Task: estimate the HSE06+D3(BJ) result for HfTiSnS₆ (Cm).
Answer: computed energy band gap 1.36 eV

Q: What does TASK give for Cd₆S₅Se (C222)?
A: The computed energy band gap is 2.48 eV.

Q: What does GFN1-xTB (tight binding) give for Si (Ia-3) (+1.5% uniaxial strain along [110])?
A: The computed energy band gap is 0.00 eV.
Experimentally, unstrained Si (BC8, Ia-3) has a band gap of 0.03 eV (direct).

Task: estimate the HISS+SOC result for Ca2Pt2In (Immm).
Answer: computed energy band gap 0.00 eV